Formula; Symmetry; System; Method; Remark; Result
Ge(100)-(2×1) with every dimer capped by one OH and one H, the OH groups aligned on one side of the row; -; "Ti atom (in C6H18N3Ti; bonded to 3 N, and to O of the surface) of the adsorbed product of the step O-H* + Ti(NMe2)4 → O-Ti(NMe2)3* + HNMe2, coverage 0.78 per nm²"; r2SCAN ΔSCF on r2SCAN+rVV10 geometries; "not checked against measurements; the product may have lower forms; less sure for a transition metal in a compound"; initial-state part of the Ti 2p3/2 shift (relative to Ti bonded to 4 N in gaseous Ti(NMe2)4) 0.95 eV
clean AlN(10-10); -; ordered monolayer of the amine C6H7N (R-NH2 → RNH2*, R = phenyl), 3.24 molecules per nm², 1 per cell; BEEF-vdW on rev-vdW-DF2 geometries; "this kind of calculation missed its lab check; such changes were mostly too negative; protons moved, so the layer isn't quite the equation's product"; work function change upon coating (vacuum level shift, no band bending) -0.70 eV
RuO2; No. 136; bound Ar–vacancy pair, with the vacancy on the Ru site,, Ar next to 6 O, including the vacancy's formation, Ar taken from Ar gas, removed Ru referred to the pure element; r2SCAN+rVV10 on rescaled r2SCAN geometries; "not checked against measurements; run without spin, though r2SCAN would give the crystal moments"; "solution energy without ZPE correction 7.40 eV; ΔE_sol (with r2SCAN ZPE correction) 7.45 eV"
HfZrO4; No. 7; W-on-Hf substitution neighboring a F-on-O substitution (W_{Hf}–F_{O}), polar orthorhombic phase, Hf and Zr in alternate (001) planes, charge 0, spin 3/2, on the O site with 2 Hf and 1 Zr at a mean 2.11 Å, about C1 symmetry, nucleus: O with 2 Zr at 2.12 to 2.25 Å, 1 W at 2.16 Å and 1 Hf at 2.23 Å, 2.16 Å from the atom with the most spin; DD-PBE0 on HSE06 geometries; -; "¹⁷O A_iso -2.63 MHz; ¹⁷O anisotropic hfi parameter (A∥ − a)/2 1.66 MHz; ¹⁷O CQ -1.54 MHz; atomic spin population (Voronoi partitioning) 0.082 electrons"
*RuOF4 → *RuOF3 + *F on Ru(0001) predosed with fluorine to 11.8 atoms nm⁻²; -; 1.02 nm² cell; r2SCAN+rVV10//rev-vdW-DF2; "the same calculation in rev-vdW-DF2 missed its lab check on clean surfaces' barriers; it binds differently on the clean surface"; ΔΔE_TS (covered − clean, each vs. gas phase) 5.09 eV
Si; No. 227; Ag on an interstitial site at the Shockley partial with a 90° angle between Burgers vector and dislocation line, Burgers vector 1/6⟨112⟩, line along ⟨110⟩, glide plane (111), core structure: glide set, with the single-period reconstruction, one defect per 15.4 Å of line; DFT (r2SCAN); "this method missed its lab check; the clean core has a lower form, which was corrected for"; "Eb to the dislocation (Eb > 0 attractive), EF − E_VBM = 0.08 eV 0.99 eV; Eb to the dislocation (Eb > 0 attractive), EF − E_VBM = 0.59 eV 1.08 eV"
combined attack of HF and H3O⁺ in water that cleaves the Hf–N bond of the oxidized hafnium nitride surface model Hf(OH)3-NHHf(OH)3; -; 3 further explicit waters, etchant at 1 mol/L, its parts already together, a path on which the metal first binds the new group; ωB97M-V/SMD//B3LYP-D4; "this method missed its lab check; the change with temperature is unreliable; the metal has fewer neighbors than in many solids, so may react far more easily than its film; the metal may hold too few waters; ωB97M-V's barriers on metals are below measured ones; forms with a further bridge, which can be much lower, were left out"; "activation free energy at 80 °C (largest rise from the reactants or any earlier minimum) 57.5 kJ/mol; log10 of the Eyring rate constant per bond (s⁻¹) at 80 °C and 1 M preassociated etchant 4.4"
amorphous Al2O3 on amorphous In3GaZn2O8; -; "O atom (bonded to 3 Al at 1.74 to 1.79 Å; 2.3 Å from the defect's centre; 5.2 Å into the amorphous Al2O3 from the interface) at an O vacancy (charge 0; 4.2 Å into the amorphous Al2O3 from the interface) in a stack"; r2SCAN ΔSCF on HSE06 geometries; "atoms' shifts narrowly missed their lab check; one small model of the interface"; ΔEB(O 1s) referenced to the average line position inside the a-Al2O3 layer without the defect 0.05 eV